First-principles data

According to rev-vdW-DF2, an ordered monolayer of the carboxylic acid C7H6O2 (R-COOH → RCOO* + ½ H2, R = phenyl) on pristine (0001) facet of Ti (4.49 molecules per nm², 2 per cell) (remark: this kind of calculation missed its lab check; r2SCAN+rVV10's magnetism here may be an artefact; such tilts were far too large; a carboxylate has bent over, and binds through its carbon too; without spin, though the layer may be magnetic) has a mean tilt of the tails from the surface normal of 13 degrees.
According to rev-vdW-DF2, an ordered monolayer of the thiol C6HF5S (R-SH → RS* + ½ H2, R = pentafluorophenyl) on pristine (110) facet of W (3.54 molecules per nm², 2 per cell) (remark: this kind of calculation missed its lab check; such tilts were far too large; a packing with broken molecules is lower, so the layer may not last) has a mean tilt of the tails from the surface normal of 23.5 degrees.
According to rev-vdW-DF2, an ordered monolayer of the alcohol C8H18O (R-OH → RO* + H*, R = octyl, H* on a surface anion) on clean β-Ga2O3 (010) surface (4.37 molecules per nm², 3 per cell) (remark: this kind of calculation missed its lab check; such tilts were far too large) has a mean tilt of the tails from the surface normal of 38 degrees.
At the rev-vdW-DF2 level, an ordered monolayer of the phosphonic acid C6H7O3P (R-PO(OH)2 → RPO3* + H2, R = phenyl) on clean NiAl(110) (3.46 molecules per nm², 2 per cell) (remark: this kind of calculation missed its lab check; such tilts were far too large; the molecules pull a cation off the surface, and may etch it) shows a mean tilt of the tails from the surface normal of 26.5 degrees.
According to rev-vdW-DF2, an ordered monolayer of the alkyne C10H18 (Si-H* + R-C≡CH → Si-CH=CHR*, R = octyl) on H-terminated Si(110) (one H per surface Si atom) (4.79 molecules per nm², 2 per cell) (remark: this kind of calculation missed its lab check; such tilts were far too large) has a mean tilt of the tails from the surface normal of 28.5 degrees.
At the rev-vdW-DF2 level, an ordered monolayer of the thiol C12H10S (R-SH → RS* + H*, R = biphenyl-4-yl, H* on a surface anion) on clean AlN(10-10) (4.32 molecules per nm², 2 per cell) (remark: this kind of calculation missed its lab check; such tilts were far too large) shows a mean tilt of the tails from the surface normal of 30.5 degrees.
At the rev-vdW-DF2 level, an ordered monolayer of the phosphonic acid C8H19O3P (R-PO(OH)2 → RPO3H* + H*, R = octyl, H* on a surface anion) on clean GaN(10-10) (4.06 molecules per nm², 2 per cell) (remark: this kind of calculation missed its lab check; such tilts were far too large; protons moved, so the layer isn't quite the equation's product) shows a mean tilt of the tails from the surface normal of 43 degrees.